First-principles data

crystal  case  method  remark  result
wurtzite AlN co-doped with Ca (8.33% of cation sites) and Zr (8.33% of cation sites)  (0001) monodomain film, in-plane biaxial strain 0%, a single quasi-random Al40Ca4Zr4N48 configuration  GGA-PBEsol  the same calculation in r2SCAN+rVV10 missed its lab check  clamped-film piezoelectric coefficient d33,f along the film normal 7.00 pm/V
polar o-HfO2 with 12.5% of the cations replaced by Al and 3.12% of the O sites left vacant as compensation  no applied stress, random alloy modelled by one Hf28Al4O62 SQS, single-domain, axis convention: 1 the longest axis, 3 parallel to P on the fluorite-referenced branch  GGA-PBEsol  not checked against measurements; a more distorted form of the stress-free polar phase is lower  d33,f of a substrate-clamped film along the c axis -7.17 pm/V
polar o-ZrO2 with 3.12% of the cations replaced by Sr and 1.56% of the O sites left vacant as compensation  (111) film, +1% biaxial strain, Zr31SrO63 SQS cell, single domain, axis 1 = long axis, axis 3 ∥ P (fluorite reference)  GGA-PBEsol  not checked against measurements  clamped-film piezoelectric coefficient d33,f along the film normal -1.87 pm/V
polar orthorhombic (Pca21) ZrO2 with Y on 6.25% of the cation sites and compensating vacancies on 1.56% of the O sites  (001) film at +2% biaxial strain, one quasi-random Zr30Y2O63 cell, single domain, axis 1 the long one and 3 along the polarization as counted from fluorite  r²SCAN+rVV10  not checked against measurements  clamped-film piezoelectric coefficient d33,f along the film normal -6.21 pm/V
wurtzite GaN with Sc on 25% of the cation sites  (0001) film at +2% biaxial strain, one quasi-random Ga36Sc12N48 cell, single domain  r²SCAN+rVV10  this method missed its lab check  clamped-film piezoelectric coefficient d33,f along the film normal 9.17 pm/V
wurtzite-structure ZnO with 50% of its cation sites occupied by Mg  (0001) monodomain film, in-plane biaxial strain -2%, a single quasi-random Zn24Mg24O48 configuration  r²SCAN  the same calculation in r2SCAN+rVV10 missed its lab check  clamped-film piezoelectric coefficient d33,f along the film normal 5.06 pm/V
Pca2₁ HfO2 with La on 6.25% and Nb on 6.25% of the cation sites  (001) film, -2% biaxial strain, Hf28La2Nb2O64 SQS cell, single domain, axis 1 = long axis, axis 3 ∥ P (fluorite reference)  GGA-PBEsol  not checked against measurements  clamped-film piezoelectric coefficient d33,f along the film normal -2.33 pm/V
wurtzite-structure AlN with 8.33% of its cation sites occupied by Gd  (0001) monodomain film, in-plane biaxial strain +3%, a single quasi-random Al44Gd4N48 configuration  r²SCAN  the same calculation in r2SCAN+rVV10 missed its lab check  clamped-film piezoelectric coefficient d33,f along the film normal 8.25 pm/V
wurtzite-structure Al0.67Sc0.33N with 16.7% of its cation sites occupied by B  (0001) monodomain film, in-plane biaxial strain +2%, a single quasi-random Al24Sc16B8N48 configuration  r²SCAN  the same calculation in r2SCAN+rVV10 missed its lab check  clamped-film piezoelectric coefficient d33,f along the film normal 16.32 pm/V
wurtzite GaN with B on 4.17% of the cation sites  (0001) film at -2% biaxial strain, one quasi-random Ga46B2N48 cell, single domain  r²SCAN+rVV10  this method missed its lab check  clamped-film piezoelectric coefficient d33,f along the film normal 1.10 pm/V
polar o-phase (Pca21) ZrO2 containing uncompensated O vacancies at a site concentration of 3.12%  Zr32O62 supercell, +2% biaxial strain in the (111) film plane, monodomain, long axis in direction 1 and fluorite-referenced polarization in direction 3  r²SCAN  not checked against measurements  clamped-film piezoelectric coefficient d33,f along the film normal -0.90 pm/V
Pca2₁ Hf0.5Zr0.5O2 with 6.25% Ti on the cation sites  (111) film, +2% biaxial strain, Hf15Zr15Ti2O64 SQS cell, single domain, axis 1 = long axis, axis 3 ∥ P (fluorite reference)  DFT-LDA  not checked against measurements  clamped-film piezoelectric coefficient d33,f along the film normal -0.43 pm/V
polar o-Hf0.5Zr0.5O2 with 6.25% of the cations replaced by La and 1.56% of the O sites left vacant as compensation  (111) film, +1% biaxial strain, Hf15Zr15La2O63 SQS cell, single domain, axis 1 = long axis, axis 3 ∥ P (fluorite reference)  DFT-LDA  not checked against measurements  clamped-film piezoelectric coefficient d33,f along the film normal -1.84 pm/V
polar o-Hf0.5Zr0.5O2 with 6.25% of the cations replaced by Sr and 3.12% of the O sites left vacant as compensation  (111) film, -2% biaxial strain, Hf15Zr15Sr2O62 SQS cell, single domain, axis 1 = long axis, axis 3 ∥ P (fluorite reference)  GGA-PBEsol  not checked against measurements  clamped-film piezoelectric coefficient d33,f along the film normal -5.68 pm/V
wurtzite GaN with B on 8.33% of the cation sites  (0001) film at +2% biaxial strain, one quasi-random Ga44B4N48 cell, single domain  DFT-LDA  the same calculation in r2SCAN+rVV10 missed its lab check  clamped-film piezoelectric coefficient d33,f along the film normal 2.52 pm/V
polar orthorhombic (Pca21) HfO2 with Ba on 6.25% of the cation sites and compensating vacancies on 3.12% of the O sites  (001) film at +2% biaxial strain, one quasi-random Hf30Ba2O62 cell, single domain, axis 1 the long one and 3 along the polarization as counted from fluorite  r²SCAN  not checked against measurements  clamped-film piezoelectric coefficient d33,f along the film normal -7.42 pm/V